Computed values

- LaPt2Zn [Pmmn]: DFT (r2SCAN) nearest-neighbour bond length d(Pt–Zn) 2.59 Å, nearest-neighbour bond length d(La–Pt) 3.11 Å
- HfInY [P4/nmm]: DFT (r2SCAN) nearest-neighbour bond length d(Hf–In) 3.07 Å, nearest-neighbour bond length d(Y–In) 3.16 Å
- TaCo4Zn [F-43m]: DFT (r2SCAN) smallest cobalt–cobalt separation d_min 2.34 Å, nearest-neighbour bond length d(Co–Zn) 2.76 Å, nearest-neighbour bond length d(Ta–Co) 2.76 Å
- Pu2OBr8 [Immm]: r2SCAN+rVV10 nearest-neighbour bond length d(Pu–O) 2.02 Å, nearest-neighbour bond length d(Pu–Br) 2.63 Å
- Fe2RuTi3 [P4/mmm]: DFT (r2SCAN) nearest-neighbour bond length d(Ti–Fe) 2.57 Å, nearest-neighbour bond length d(Ti–Ru) 2.63 Å
- La2Pd4AgP3 [P-4m2]: DFT (r2SCAN) nearest-neighbour bond length d(Pd–P) 2.33 Å, nearest-neighbour bond length d(Pd–Ag) 2.58 Å, nearest-neighbour bond length d(La–P) 3.24 Å
- AmLi3O4 [I4/mmm]: DFT (r2SCAN) nearest-neighbour bond length d(Am–O) 1.98 Å, nearest-neighbour bond length d(Li–O) 2.09 Å
- As3La2Y [P-3m1]: r2SCAN+rVV10 nearest-neighbour bond length d(Y–As) 2.96 Å, nearest-neighbour bond length d(La–As) 3.06 Å
- HfS3Sr [Pmc21]: DFT (r2SCAN) nearest-neighbour bond length d(Hf–S) 2.49 Å, nearest-neighbour bond length d(Sr–S) 3.06 Å
- AlCu2Sr2 [C2/c]: DFT (r2SCAN) nearest-neighbour bond length d(Cu–Al) 2.50 Å, nearest-neighbour bond length d(Sr–Cu) 3.22 Å
- PaSn2Se4 [Pbam]: r2SCAN+rVV10 nearest-neighbour bond length d(Sn–Se) 2.76 Å, nearest-neighbour bond length d(Pa–Se) 2.85 Å
- C11H10N2 [P-1]: r2SCAN+rVV10 nearest-neighbour bond length d(C–H) 1.07 Å, smallest carbon–carbon separation d_min 1.20 Å, nearest-neighbour bond length d(C–N) 1.30 Å
- B2Co5MgY2 [P4/mbm]: DFT (r2SCAN) nearest-neighbour bond length d(Co–B) 2.08 Å, nearest-neighbour bond length d(Y–B) 2.67 Å, nearest-neighbour bond length d(Mg–Co) 2.73 Å
- Cr5HgSe8 [C2/m]: DFT (r2SCAN) nearest-neighbour bond length d(Cr–Se) 2.46 Å, nearest-neighbour bond length d(Hg–Se) 3.49 Å
- AsRhV [Pnma]: DFT (r2SCAN) nearest-neighbour bond length d(Rh–As) 2.39 Å, nearest-neighbour bond length d(V–As) 2.59 Å
- CeCsO7Ta2 [P4/mmm]: r2SCAN+U nearest-neighbour bond length d(Ta–O) 1.78 Å, nearest-neighbour bond length d(Ce–O) 2.67 Å, nearest-neighbour bond length d(Cs–O) 3.22 Å
- CaCu9Ge4 [I4/mcm]: DFT (r2SCAN) nearest-neighbour bond length d(Cu–Ge) 2.44 Å, smallest copper–copper separation d_min 2.45 Å, nearest-neighbour bond length d(Ca–Ge) 3.36 Å
- AlAuY [P-62m]: DFT (r2SCAN) nearest-neighbour bond length d(Au–Al) 2.68 Å, nearest-neighbour bond length d(Y–Au) 3.00 Å
- AsFr4Tl5 [I4]: DFT (r2SCAN) nearest-neighbour bond length d(Tl–As) 2.89 Å, smallest thallium–thallium separation d_min 3.04 Å, nearest-neighbour bond length d(Fr–Tl) 3.97 Å
- LiAlB2O5 [C2/c]: DFT (r2SCAN) nearest-neighbour bond length d(B–O) 1.35 Å, nearest-neighbour bond length d(Al–O) 1.73 Å, nearest-neighbour bond length d(Li–O) 1.97 Å
- AuF7Rb3 [P4/mbm]: DFT (r2SCAN) nearest-neighbour bond length d(Au–F) 1.91 Å, nearest-neighbour bond length d(Rb–F) 2.74 Å
- MnNiRuZn [P4mm]: DFT (r2SCAN) nearest-neighbour bond length d(Ni–Zn) 2.48 Å, nearest-neighbour bond length d(Mn–Ni) 2.52 Å, nearest-neighbour bond length d(Mn–Ru) 2.53 Å
- Sc2Se6Tl3V [C2/m]: r2SCAN+rVV10 nearest-neighbour bond length d(V–Se) 2.59 Å, nearest-neighbour bond length d(Sc–Se) 2.71 Å, nearest-neighbour bond length d(Tl–Se) 3.21 Å
- AgF5K4 [I4/m]: DFT (r2SCAN) nearest-neighbour bond length d(Ag–F) 2.49 Å, nearest-neighbour bond length d(K–F) 2.57 Å